Computed values

crystal & space group & method & DOS at the Fermi level [per eV per atom] \\
\hline
La5IrAg2 & Pbam & DFT (r2SCAN) & 1.05 \\